Simulation summary

C36 ThMg2 in P63/mmc was studied in r2SCAN, where its plasma frequency equals 2.39 eV, its rms Fermi velocity equals 2.67 ×10⁵ m/s, its resistivity times mean free path equals 25.6 ×10⁻¹⁶ Ω m², its lowest plasma frequency equals 2.26 eV, its highest plasma frequency equals 2.63 eV and its resistivity times mean free path along best axis equals 21.5 ×10⁻¹⁶ Ω m².
BaMg4Ag2 in P42/mnm was studied in r2SCAN, where its mean Bader charge (Ba) equals 1.17 e, its mean Bader charge (Mg) equals 1.07 e and its mean Bader charge (Ag) equals -2.72 e.
K2NpF8 in I4/mmm was studied in r2SCAN+U, where its volume equals 19 Å³ per atom.
C10H4I2 in P21/c was studied in r2SCAN+rVV10, where its electrons per atom (filled shells, C 2p) equals 3.1, its electrons per atom (filled shells, H 1s) equals 0.7, its band centre from the valence band top (filled shells, H 1s) equals -5.90 eV, its electrons per atom (filled shells, I 5p) equals 4.8 and its band centre from the valence band top (filled shells, I 5p) equals -2.59 eV.
SrZn2 in Imma was studied in r2SCAN, where its resistivity times mean free path along worst axis equals 20.6 ×10⁻¹⁶ Ω m².
Within r2SCAN+SOC, Sr3SbBr3 in Pm-3m is found to have a valence split off energy of 0.49 eV, a valence spin splitting of 0.00 meV, a valence spin splitting coefficient α of 0.00 eV Å, a conduction split off energy of 0.005 eV and a conduction spin splitting of 0.00 meV.
Within r2SCAN, hexagonal GdInO3 is found to have an elastic constant (C11) of 222 GPa, an elastic constant (C12) of 115 GPa, an elastic constant (C13) of 115 GPa, an elastic constant (C33) of 260 GPa and an elastic constant (C44) of 68.8 GPa.
Within HSE06, Tl2WBr4Cl2 in C2/m is found to have a sizes of the largest moments within atomic spheres (W) of 1.20 μB.
Within r2SCAN, Sr2Mg6Al in C2/m is found to have a plasma frequency of 3.82 eV, a rms Fermi velocity of 5.81 ×10⁵ m/s, a resistivity times mean free path of 20.9 ×10⁻¹⁶ Ω m², a lowest plasma frequency of 3.58 eV, a highest plasma frequency of 3.96 eV and a resistivity times mean free path along best axis of 19.5 ×10⁻¹⁶ Ω m².
InGaMoO6 in P42nm was studied in r2SCAN, where its hole mass (in the ab plane) equals 1.8 m_e and its hole mass (along c) equals 2.4 m_e.
WCrP in Pnma was studied in r2SCAN, where its states at the Fermi level per eV per atom of its element (W 5d) equals 0.67, its states at the Fermi level per eV per atom of its element (Cr 3d) equals 0.82 and its states at the Fermi level per eV per atom of its element (P 3p) equals 0.082.
Ni2RhSb in P4/mmm was studied in r2SCAN (remark: metallic, and in good metals electrons carry most of the heat), where its bulk over shear modulus equals 2.37, its longitudinal sound speed equals 5.46 km/s, its transverse sound speed equals 2.83 km/s, its mean sound speed equals 3.17 km/s, its Debye temperature equals 397 K and its minimum lattice thermal conductivity equals 1.1 W/(m K).
CsNaSiS3 in P-1 was studied in r2SCAN+rVV10, where its electron density of states mass equals 3.2 m_e, its effective density of conduction states at 300 K equals 1.4e+20 per cm³, its distance to the next conduction band equals 0.44 eV, its hole mass equals 3.5 m_e, its hole density of states mass equals 6.5 m_e and its effective density of valence states at 300 K equals 4.2e+20 per cm³.
Within HSE06, Tl2TeI2Cl4 in I4/m is found to have a calculated band gap of 2.4 eV.
La2AlP3 in C2/c was studied in r2SCAN, where its hole mass (at 18° from [101]) equals 0.31 m_e, its hole mass (at 23° from [10−1]) equals 0.69 m_e and its hole mass (along b) equals 1.5 m_e.
Within r2SCAN, double perovskite Ca3TeO6 is found to have a mean Bader basin volume (Ca) of 11.7 Å³, a mean Bader basin volume (Te) of 8.3 Å³ and a mean Bader basin volume (O) of 14.4 Å³.